Simulation summary

We ran rev-vdW-DF2 on an atomically thin sheet of Sn₂CuO₃ in No. 129 (1-layer) and found that its work function Φ is 4.42 eV. We ran RPBE on a (001) film of W (about 8 Å thick) and found that its work function Φ is 4.18 eV. We ran PBEsol on the (110) surface of TiTaGe₂Si₂ in No. 22 (8.5 Å thick film) and found that its work function Φ is 4.26 eV. Measurements on Pd (Fm-3m) find a work function of 5.22 eV (polycrystal, photoelectric effect). When the (0001) surface of hcp palladium in No. 194 (4.6 Å thick film) is calculated with r²SCAN, the work function Φ is 5.21 eV. When a (111) film of CoSi2 (about 9 Å thick) is calculated with r²SCAN, the work function Φ is 5.34 eV. We ran LDA on a (0001) film of Mg3Au (about 8 Å thick, with Hg for the outermost Mg) and found that its work function Φ is 4.53 eV. We ran LDA on a (100)-cut slab of ruthenium diboride (RuB₂) (ca. 7 Å thick) and found that its work function Φ is 5.22 eV. We ran PBE+SOC on the (11-20) surface of ordered Ta₀.₅Nb₀.₅C in No. 187 (7.4 Å thick film) and found that its work function Φ is 4.08 eV.